Computed values

Within r2SCAN+rVV10, free-standing Al₂O₃(100) (θ parent phase, C2/m, thickness of 6 cation layers) (indexed on a 11.8 × 2.9 × 5.6 Å cell, 2×1 cell, with 1 × (O replaced by 2 F) on each face per 33 Å² cell) (remark: not checked against measurements) is found to have a mean bond length of F bound to 1 cation (at the surface) of 1.67 Å, a mean Bader charge of F bound to 1 cation (at the surface) of -0.85 e, a mean bond length of F bound to 2 cations (at the surface) of 1.92 Å, a mean Bader charge of F bound to 2 cations (at the surface) of -0.90 e, a mean bond length of O bound to 3 cations (at the surface) of 1.82 Å and a mean Bader charge of O bound to 3 cations (at the surface) of -1.65 e.